An In atom (bonded to 5 O; 3.90 Å from the defect) at an O vacancy holding two H (charge +2; as one H on metal and a hydroxyl; the missing O was bonded to 4 In; nearest metals In at 2.1 Å, In at 2.3 Å, In at 2.3 Å, In at 2.6 Å and Ga at 3.5 Å) in In-Ga-Zn oxide (amorphous, 3:1:2 metal atomic ratio) was studied in r2SCAN (remark: such values missed their lab check, which had only other elements; a learned potential made the glass; the sign means little, as η is near 1), where its quadrupole coupling constant C_Q of ¹¹⁵In equals -185 MHz and its EFG asymmetry parameter η equals 0.94.
Si:Mn (Fd-3m, 3.12 at.% substitutional, N_Mn = 1.5×10²¹ cm⁻³) (periodically doped with neutral impurities, r2SCAN cell parameters from before doping, excluding SOC) was studied in TASK on r2SCAN geometries (remark: not checked against measurements; its carriers are neither clearly free nor bound; the valence band edge is ill-defined), where its theoretical band center of the majority-spin Mn d states within the gap relative to E_VBM equals 0.11 eV, its theoretical E_d,min − E_V for the majority-spin Mn d level in the gap equals -0.15 eV, its theoretical top of the majority-spin Mn d level in the gap above the valence band edge equals 0.49 eV, its filling of the majority-spin Mn d level in the gap equals 54 % and its Mn character of the majority spin in-gap Mn d level equals 31 %.
Within r2SCAN, an O atom (bonded to 1 In and 2 Ga; 3.02 Å from the defect) at an O vacancy (charge +2; the missing O was bonded to 2 In, 1 Ga and 1 Zn; nearest metals Zn at 2.0 Å, Ga at 2.5 Å, In at 2.6 Å, In at 2.7 Å and Ga at 2.8 Å) in amorphous In-Ga-Zn oxide (In:Ga:Zn = 2:1:2) (remark: not checked against measurements; a learned potential made the glass; without the cell's charged background, about 0.2 eV higher per unit of positive charge; with the core hole its sign may differ) is found to have a ΔE_B(O 1s, initial state) with respect to the pristine-film O average of 0.33 eV and an initial-state O 1s core-level shift (CLS) from the same atom's binding energy in the pristine structure of 0.09 eV.
SiCl3F on a C54 TiSi2(131) surface terminated by both Si and Ti atoms (indexed with a < b < c) was studied in rev-vdW-DF2 (remark: this method missed its lab check), where its adsorbate binding energy (negative = attractive) equals -0.76 eV and its ΔE_form (ref. HF(g), SiH4(g), HCl(g), H2(g)) equals -4.39 eV.
A nitrogen monovacancy complexed with the hydrogen interstitial (V_N–H_i) in hexagonal boron nitride (at the measured lattice, charge 0, atom: B with 1 H at 1.18 Å and 2 N at 1.43 Å, 1.2 Å from the defect) was studied in r2SCAN ΔSCF (remark: such values missed their lab check, which had only other elements), where its B 1s core-level shift (CLS) referenced to the ideal bulk crystal equals -0.67 eV, its initial-state component of the boron 1s XPS chemical shift, referenced to the defect-free host equals -0.41 eV and its final-state contribution to the B 1s core-level shift relative to the perfect crystal equals -0.26 eV.
Within HISS, an O vacancy holding one H in amorphous In-Nb oxide (In:Nb = 5:1) (averaged across sites) (remark: a learned potential made the glass; not checked against measurements; single trapped electrons weren't searched, and may be lower in hybrids; some of its traps are shallow in r2SCAN, and may ionise in a larger cell) is found to have a transition level (-/+) below E_c of -0.49 eV and an E_C − ε(+1/-1) after any downhill hop in each charge state of -0.67 eV.
an O interstitial defect near the Al2O3–Al0.25Ga0.75N(0001) interface (0.5 Å into the Al0.25Ga0.75N from interface 1, the Ga face, (0001), of Al0.25Ga0.75N against Al2O3, bonded to 1 Al + 3 Ga at charge +2, bonded to 1 Al + 2 Ga at charge -2) was studied in HSE06 (remark: one site in one model; the defect moves or rebonds away from this site), where its net spin moment of the cell at charge +1 equals 1 Bohr magnetons, its length of the shortest bond formed by the O atom, with Al, charge state +1 equals 1.794 Å, its partial charge of the oxygen atom from intrinsic atomic orbitals, charge state +1 equals -0.79 e and its highest Hirshfeld atomic spin density, on N, q = +1 equals 0.53 Bohr magnetons.
Within r2SCAN+rVV10, the ligand transfer F* + SiCl(CH3)3 → Cl* + SiF(CH3)3, which hands Cl to a top Hf atom (originally bonded to 6 F) on amorphous HfF4 (cell area 1.39 nm²) (remark: one site of one small amorphous model) is found to have a new Cl–Hf bond length in the product of 2.32 Å.
Within HSE06, O vacancy in the vicinity of the a-HfO2/a-La2O3 interface (distance to interface 2 = 0.4 Å, in a-La2O3, nearest neighbors 1 × Hf, 3 × La) (remark: one site in one model; the defect moves or rebonds away from this site) is found to have a net spin moment of the cell at charge +2 of 0.00 Bohr magnetons and a shortest La···La separation across the vacancy, charge state +2 of 3.66 Å.
Within r2SCAN+rVV10, a single Sb adatom at a close-packed step of Ni(100) (remark: this method missed its lab check on barriers) is found to have a hop barrier on the terrace at the top of the step of 0.812 eV, an energy barrier for hops parallel to the step, at its lower edge of 0.475 eV, an E_hop for descent over the step (from the upper edge) of 1.300 eV, a saddle-point energy for hopping down the step relative to the terrace-diffusion saddle point of 0.634 eV, an activation energy for step descent via the exchange mechanism, starting at the upper edge of 0.984 eV and an Ehrlich–Schwoebel barrier for exchange (step-descent saddle energy minus terrace saddle energy) of 0.319 eV.
Within DD-r2SCAN, a substitutional nickel impurity at the aluminum site (NiAl) in α-alumina (R-3c, rhombohedral) (total spin moment of 2 μB in the -1 charge state and 1 μB in the -2 charge state) (remark: such values missed their lab check) is found to have an energy released on relaxing charge state -1 from the equilibrium geometry of charge state -2 to its own of 1.59 eV, a Huang–Rhys factor S for relaxation in charge state -1 from the geometry of charge state -2 of 30, an effective vibrational quantum ħΩ at charge -1 along the generalized coordinate Q between charge states -1 and -2 of 45 meV, an energy released on relaxing charge state -2 from the equilibrium geometry of charge state -1 to its own of 1.49 eV, a Huang–Rhys factor S for relaxation in charge state -2 from the geometry of charge state -1 of 32 and an effective vibrational quantum ħΩ at charge -2 along the generalized coordinate Q between charge states -1 and -2 of 39 meV.
Within RPBE on rescaled r2SCAN geometries, the C_i-H_i defect pair in molybdenum (Im-3m, cubic) (pair at 2.05 Å in a cell of 108 lattice sites, bridged by 3 host atoms, 6 Mo in the first shell of C, 4 in that of H) (remark: not checked against measurements; the interaction reaches far, so further shells and periodic images may matter) is found to have a binding energy (positive for attraction) of -0.301 eV.
Zr in solid solution in rhodium aluminide (Pm-3m, cubic) (chemical-potential range limited by precipitation of the pure elements or by vacancies forming spontaneously, without other compounds as competing phases) was studied in optB86b-vdW on r2SCAN geometries (remark: the same calculation in r2SCAN missed its lab check; may not be converged with the cell's size; this route is in doubt), where its activation energy for Rh-vacancy-mediated diffusion at equilibrium under Rh-rich conditions, referenced to the most stable site equals 9.11 eV and its Al-rich equilibrium activation enthalpy of diffusion via V_Rh, with its most stable site as the zero of energy equals 3.92 eV.
Within DD-r2SCAN, a silicon monovacancy complexed with the fluorine interstitial (V_Si–F_i) in 4H-silicon carbide (quasi-cubic Si site, spin moment 1 μB in charge state -2 and 0 μB in charge state -3) (remark: such values missed their lab check) is found to have a PL band width W(0 K) for hole capture by the -3 state of 0.36 eV.
A substitutional boron impurity at the gallium site complexed with the fluorine interstitial (B_Ga–F_i) in wurtzite gallium nitride (P63mc, hexagonal) (charge state 0, total spin 1/2, point group approx. Cs) was studied in DD-PBE0 on HSE06 geometries, where its combined contribution of all boron atoms to the net spin magnetisation equals 0.01 electrons, its combined contribution of all fluorine atoms to the net spin magnetisation equals 0.06 electrons, its combined contribution of all gallium atoms to the net spin magnetisation equals 0.01 electrons and its combined contribution of all nitrogen atoms to the net spin magnetisation equals 0.91 electrons.
Li in solid solution in ditungsten carbide (P-31m, trigonal) (chemical-potential range limited by precipitation of the pure elements or by vacancies forming spontaneously, without other compounds as competing phases) was studied in PBEsol on r2SCAN geometries (remark: the same calculation in r2SCAN missed its lab check), where its activation energy for W-vacancy-mediated diffusion at equilibrium under W-rich conditions, referenced to the most stable site equals 4.87 eV and its C-rich equilibrium activation enthalpy of diffusion via V_W, with its most stable site as the zero of energy equals 4.76 eV.
The phosphorus interstitial (P_i) in bixbyite indium oxide (q = +5, n_def = 1 × 10²⁰ cm⁻³, no scattering by free carriers) was studied in HSE06 (partly with r2SCAN force constants) + T-matrix and Boltzmann transport (remark: the same calculation in r2SCAN missed its lab check on dopants that give free carriers; the defect's scattering is probably a little low; rough, as an atom is too loosely held to be harmonic), where its mode-averaged phonon-defect scattering rate at 0.5 THz with only the interatomic force constants (IFCs) perturbed equals 2.1 ns⁻¹, its mode-averaged phonon-defect scattering rate at 1 THz with only the interatomic force constants (IFCs) perturbed equals 97 ns⁻¹, its mode-averaged phonon-defect scattering rate at 1.5 THz with only the interatomic force constants (IFCs) perturbed equals 220 ns⁻¹, its mode-averaged phonon-defect scattering rate at 2 THz with only the interatomic force constants (IFCs) perturbed equals 220 ns⁻¹, its mode-averaged phonon-defect scattering rate at 3 THz with only the interatomic force constants (IFCs) perturbed equals 230 ns⁻¹ and its mode-averaged phonon-defect scattering rate at 4 THz with only the interatomic force constants (IFCs) perturbed equals 210 ns⁻¹.
Within r2SCAN, an In atom (bonded to 6 O; 2.88 Å from the defect) at interstitial H (charge +1; as a hydroxyl; nearest metals In at 2.5 Å, In at 2.5 Å, Ga at 2.5 Å, Ga at 2.5 Å and In at 2.9 Å) in In-Ga-Zn oxide (amorphous, 2:1:1 metal atomic ratio) (remark: not checked against measurements; a learned potential made the glass; without the cell's charged background, about 0.2 eV higher per unit of positive charge; with the core hole its sign may differ) is found to have a ΔE_B(In 1s, initial state) with respect to the pristine-film In average of 0.37 eV and an initial-state In 1s core-level shift (CLS) from the same atom's binding energy in the pristine structure of 0.12 eV.
β-Ga2O3 (C2/m) with Mn on 4.17% of the Ga sites (1.6×10²¹ cm⁻³) (periodic array of neutral dopants, site beside 6 O, at the undoped r2SCAN lattice, site symmetry m, no spin-orbit coupling) was studied in TASK on r2SCAN geometries (remark: not checked against measurements; another form is close in energy, and other methods may prefer it), where its spin magnetic moment per dopant atom equals 4 Bohr magnetons, its local magnetic moment of Mn equals 3.86 Bohr magnetons and its magnetic moment μ_NN on the neighbors of Mn equals -0.06 Bohr magnetons.
Within optB88-vdW//rev-vdW-DF2, the fragmentation of surface-bound Mo(PF3)3 into surface-bound Mo(PF3)2 and PF3 on the silicon-terminated (10-11) face of MoSi2 in its hexagonal form (remark: this method puts whole depositions too far uphill) is found to have a reaction energy for separately adsorbed reactants and products of 0.42 eV.
Within r2SCAN, an O atom (neighbours Zn at 1.98 Å (which has 4 O), In at 2.09 Å (4 O), In at 2.18 Å (6 O), In at 2.23 Å (6 O); 3.18 Å from the defect) at an O vacancy holding one H (charge +1; as H on metal; the missing O was bonded to 3 In and 1 Zn; nearest metals In at 2.1 Å, Zn at 2.4 Å, In at 2.6 Å, In at 2.7 Å and In at 3.0 Å) in amorphous indium zinc oxide with an atomic In:Zn ratio of 2:1 (remark: such values missed their lab check; a learned potential made the glass; includes a lasting rearrangement of the glass) is found to have a ¹⁷O quadrupole coupling C_Q (eQV_zz/h) of -3.04 MHz and an EFG asymmetry parameter η of 0.15.
An O atom (bonded to 3 Ga; 3.68 Å from the defect) at an O vacancy with one H 2.9 Å away (charge -1; as H on metal; the missing O was bonded to 4 Ga; the metals nearest to the vacant site are Ga at 1.4 Å, Ga at 1.5 Å, Ga at 2.4 Å, Ga at 3.5 Å and Ga at 3.8 Å) in amorphous indium gallium oxide with an atomic In:Ga ratio of 1:5 was studied in HSE06 on r2SCAN geometries (remark: such values missed their lab check; a learned potential made the glass; metals trap two of the electrons, and in HSE06 such forms are almost never as stable as charge +1), where its ¹⁷O quadrupole coupling C_Q (eQV_zz/h) equals 6.82 MHz.
the reaction Ni(CO)4* → Ni(CO)3* + CO* on Ni-terminated δ-Ni2Si(100) (axes b < a < c) precovered with 7.6 H per nm² (A = 1.05 nm²) was studied in harmonic transition-state theory on r2SCAN+rVV10//rev-vdW-DF2 (remark: the same calculation in rev-vdW-DF2 missed its lab check on clean surfaces' barriers; the barrier may be too high, as the path starts above the reactants' lowest state; the layer rearranges into a higher form than its reference, and a lower one may exist; may be too fast, as any rise to the separated fragments isn't counted), where its log10 of the reactive sticking coefficient at 300 °C, neglecting site blocking by the layer equals 0.0.
A substitutional aluminum impurity at the scandium site (AlSc) in cubic scandium oxide (Ia-3, cubic) (Sc site, CN = 6 (O), d_avg = 2.12 Å, M = 1 μB (q = +1), 0 μB (q = 0), metastable at q = +1) was studied in DD-r2SCAN, where its total mass-weighted distortion ΔQ (+1/0) equals 2.17 amu^½ Å and its largest atomic displacement between the +1 and 0 charge states equals 0.21 Å.
the reaction NiCp(NO)* → Ni(cyclo[CCHCHCHCH])(NO)* + H* on Ni/Si-terminated NiSi(111) precovered with 5.2 Cl per nm² (A = 1.16 nm²) was studied in optB88-vdW//rev-vdW-DF2 (remark: the same calculation in rev-vdW-DF2 missed its lab check on clean surfaces' barriers; the layer rearranges into a higher form than its reference, and a lower one may exist; the barrier may be too high, as the path starts above the reactants' lowest state; the search may have missed a lower arrangement of the layer), where its E_a from the adsorbed reactant equals 2.44 eV.
Within r2SCAN, Co on the Si site at the (112)[1-10] symmetric tilt grain boundary in C11b WSi2 (most open Si substitutional site, solute coverage 1/0.82 nm⁻²) (remark: not checked against measurements) is found to have a solute segregation energy, referenced to a substitutional site in bulk WSi2 (negative values favour segregation) of -0.37 eV.
Within HSE06, C on O's site next to P on Si's site in alpha-quartz SiO2 (P3221) (in its lowest form at each charge) (remark: the supercell may bias an open shell's anisotropy; not checked against measurements) is found to have a ΔE^f (q = 0, hydrostatic, ΔV/V_0 = -1.5%) of 0 meV, a ΔE^f (q = 0, hydrostatic, ΔV/V_0 = +1.5%) of 2 meV, a formation enthalpy change of the defect in charge state 0 with -2% equibiaxial strain in the (001) plane of 4 meV, a formation enthalpy change of the defect in charge state 0 with +2% equibiaxial strain in the (001) plane of 3 meV, a change in defect formation energy at -1% strain under uniaxial stress along [100] for charge state 0, most favorable orientation of -24 meV and a change in defect formation energy at +1% strain under uniaxial stress along [100] for charge state 0, most favorable orientation of -17 meV.
A C atom (bonded to 3 C and Ru) of intact adsorbed Ru(EtCp)2 on clean p(2×2)-reconstructed Si0.5Ge0.5(100) surface with asymmetric dimers (adsorption density 0.82 nm⁻²) was studied in r2SCAN ΔSCF on r2SCAN+rVV10 geometries (remark: not checked against measurements; one random arrangement of the alloy; partly dissociated, with a bond stretched by over 18%), where its initial-state part of the C 1s shift (relative to C bonded to 3 C and Ru in gaseous Ru(EtCp)2) equals 1.84 eV.
Si–Si scission by aqueous N(CH3)4⁺/OH⁻ in SiH(SiH3)(OH)-SiH3 (Si cluster model) (associative mechanism, 3 additional explicit waters, preformed etchant complex at 1 mol/L) was studied in r2SCAN-D4/SMD//B3LYP-D4 (remark: this method missed its lab check), where its G_rel of the product complex (25 °C, reference: infinitely separated reactants) equals -100.9 kJ mol⁻¹.
cubic BN (F-43m) with Si on 6.25% of the B sites (5.3×10²¹ cm⁻³) (periodic array of neutral dopants, at the undoped r2SCAN lattice, no spin-orbit coupling) was studied in HSE06 on r2SCAN geometries (remark: this method missed its lab check), where its electron optical mass (pristine host, rigid-band model, same carrier concentration) equals 0.468 m_0 and its unscreened free-carrier plasma energy from rigid filling of the undoped host's conduction bands to the same electron concentration equals 3.96 eV.
B1 CaO with 2 substitutional Sr on the Ca sublattice per 16-formula-unit supercell (quasi-random site occupation (one cell), zero-stress geometry) was studied in PBEsol (remark: not checked against measurements), where its energy relative to 0.875 rock-salt CaO + 0.125 rock-salt SrO equals 29.1 meV per formula unit.
Within harmonic transition-state theory on RPBE//rev-vdW-DF2, the reaction CH3CH2OH* → CH3CHOH* + H* on Ru(0001) precovered with 4.9 C2H5 per nm² (1.02 nm² cell) (remark: the layer has a lower arrangement that the search missed; the barrier may be too high, as the path starts above the reactants' lowest state; the search may have missed a lower arrangement of the layer) is found to have a 300 °C reverse rate constant per site at unit coverages, log10(k/s⁻¹) of 8.7 and a log10 of the reactive sticking coefficient at 300 °C, neglecting site blocking by the layer of -20.3.